At the r2SCAN+rVV10 level, tetragonal Na3SbS4 (P-421c) shows an elastic shear modulus of 10.6 GPa and an elastic modulus of 28 GPa.
At the r2SCAN+U level, Ba2CoNbO6 (Fm-3m) (no spin) shows a calculated electronic band gap of 2.1 eV.
At the r2SCAN+rVV10 level, monoclinic TaSiICl₇ (Pm, no. 6) shows a formation enthalpy of -1.4 eV per atom.
At the DFT-r2SCAN level, orthorhombic KAgPO₄ (Pccm, no. 49) shows a density ρ of 3.30 g/cm^3, an energy relative to competing phases of 35 meV per atom and an energy of cohesion of 4.42 eV per atom.
According to DFT-r2SCAN, Li3FeP2 (Pn-3m) has a net magnetization of 0.0 μB per atom.
According to DFT-PBEsol, orthorhombic YbSBr (Pmmn, no. 59) has a Hubbard-I promotion energy of an f electron into empty conduction states of 7.2 eV.
At the DFT-r2SCAN level, orthorhombic MgPd₂ (Pnma, no. 62) shows an average volume per atom of 15 A^3/atom.
According to DFT-r2SCAN, hexagonal Ni₃Bi (P6₃/mmc, no. 194) has a largest local moment of 0.45 Bohr magnetons, a saturation magnetic polarisation J_s of 0.27 T, an absolute value of the spin polarization at E_F of 46 % and a lowest energy among non-FM spin configurations, referenced to FM of 5 meV per magnetic atom.
According to DFT-HSE06, tetragonal lead tungsten oxide has a net magnetization of 0.0 μB per atom.
According to DFT-r2SCAN, triclinic Rb₂BiAuO₄ (P1̄, no. 2) has a formation enthalpy of -1.2 eV per atom.
According to DFT-r2SCAN, rhombohedral LiTaOS (R3̄m, no. 166) has a calculated electronic band gap of 1.4 eV.
At the DFT-r2SCAN level, YNi4P2 (P42/mnm) shows a net magnetization of 0.0 μB per atom.
According to DFT-r2SCAN, orthorhombic Li₅Fe₃N₄ (Cmmm, no. 65) has a largest local moment of 2.94 Bohr magnetons, a saturation magnetic polarisation J_s of 0.00 T and a lowest energy among non-FM spin configurations, referenced to FM of -507 meV per magnetic atom.
At the r2SCAN+U level, Li5Fe3Al2O10 (Pm) shows a largest local moment of 3.72 Bohr magnetons, a saturation magnetic polarisation J_s of 0.00 T and a lowest energy among non-FM spin configurations, referenced to FM of -227 meV per magnetic atom.
At the DFT-r2SCAN level, A15 V3Si (Pm-3n) (no spin) shows a density ρ of 5.87 g/cm^3, an energy of cohesion of 5.18 eV per atom and a density of states at the Fermi energy of 1.75 per eV per atom. As measured, V3Si (Pm-3n) has a density of 5.73 g/cm³.
According to DFT-r2SCAN, MgSnN2 (R-3m) has a density ρ of 6.34 g/cm^3, an energy relative to competing phases of 65 meV per atom and an energy of cohesion of 4.07 eV per atom.
According to DFT-r2SCAN, cubic Ba₂CdH₆ (Fm3̄m, no. 225) has a formation enthalpy of -0.4 eV per atom.
According to DFT-r2SCAN, orthorhombic Mn₂CoGe₂ (Pnma, no. 62) has a formation enthalpy of -0.2 eV per atom.
At the DFT-r2SCAN level, orthorhombic chromium monogermanide (CrGe) (Amm2, no. 38) shows a largest local moment of 2.46 Bohr magnetons, a saturation magnetic polarisation J_s of 0.00 T, an absolute value of the spin polarization at E_F of 0.0 % and a lowest energy among non-FM spin configurations, referenced to FM of -179.2 meV per magnetic atom.
At the HSEsol level, orthorhombic RbLiAl₂Se₄ (Pma2, no. 28) shows a calculated electronic band gap of 3.1 eV.
At the r2SCAN+rVV10 level, TlHgCl3 (Pm-3m) shows an elastic shear modulus of 12 GPa and an elastic modulus of 32 GPa.
At the DFT-r2SCAN level, BaSrCuNbO6 (F-43m) shows a calculated minimum direct band gap of 1.18 eV.
At the DFT-r2SCAN level, hexagonal Re₂Fe₃Si (P6₃/mmc, no. 194) shows an average volume per atom of 12 A^3/atom.
At the DFT-r2SCAN level, tetragonal LaNiRuSi₂ (I4̄m2, no. 119) shows a calculated electronic band gap of 0.0 eV.